Calculated properties

Compound; Symmetry; Case; Theory; Remark; Zr-rich equilibrium activation enthalpy of diffusion via V_Zr, with its most stable site as the zero of energy [eV]; Equilibrium activation energy Q for diffusion via Zr vacancies in the B-rich limit, measured from its lowest-energy site [eV]
zirconium boride (ZrB2); P6/mmm; Ti impurity, rich limits set by the pure elements or spontaneous vacancies, ignoring other compounds; RPBE on r²SCAN geometries; "the same calculation in r2SCAN missed its lab check; may not be converged with the cell's size; this route is in doubt"; 10.62; 7.63